First-principles data

Q: What does r²SCAN on HSE06 geometries give for B on C's site in 3C-SiC [F-43m] (3C polytype, charge +1, spin 1, about C3v symmetry, nucleus: Si with 4 C at 1.88 to 1.89 Å, 3.64 Å from the atom with the most spin, mean of 3 alike) (remark: the ground state is unsure; the isotropic part lacks core polarization)?
A: The A_iso(²⁹Si) is 4.22 MHz and the anisotropic part b of the silicon-29 hyperfine interaction (where A∥ = a + 2b) is -0.14 MHz.

Task: estimate the HSE06 on r²SCAN geometries result for interstitial Cu (Cu_i) diffusion in WC [P-6m2] (remark: not checked against measurements; a hybrid on so coarse a k-mesh is unreliable in a metal).
Answer: migration barrier within the (001) plane 4.05 eV

Q: What does optB88-vdW//rev-vdW-DF2 give for the reaction cyclo[CCHCHCHCH]* → CHCHCHCHC* on Rh(111) (remark: the same calculation in rev-vdW-DF2 missed its lab check)?
A: The Ea from the adsorbed reactant is 0.90 eV.

Q: What does transition-state theory on rev-vdW-DF2//r²SCAN+rVV10 (no better than guessing on published processes) give for the initial uptake of (cyclopentadienyl)trimethoxohafnium after the inhibitor bis(dimethylamino)dimethylsilane (100 Pa; a full layer wherever it stays) on bare Cu(111) versus amorphous HfO2 with 6.7 OH per nm² (precursor at 10 Pa) (remark: this method missed its lab check on sticking probabilities; first steps on ideal surfaces, not a film's selectivity; one patch of a glass that a learned potential made; the limits are for a further step that takes 1 s or no time; this approach missed its lab check on selectivity; uptake on HfO2 is rough)?
A: The lower bound on log10 of the ratio of uptake rates, Cu(111) to HfO2, at 150 °C is 6.4, the lower bound on log10 of the ratio of uptake rates, Cu(111) to HfO2, at 250 °C is 3.7, the lower bound on log10 of the ratio of uptake rates, Cu(111) to HfO2, at 350 °C is 2.0, the upper bound on log10 of the uptake-rate ratio, Cu(111) to HfO2, at 150 °C is 7.6, the upper bound on log10 of the uptake-rate ratio, Cu(111) to HfO2, at 250 °C is 6.8 and the upper bound on log10 of the uptake-rate ratio, Cu(111) to HfO2, at 350 °C is 6.2.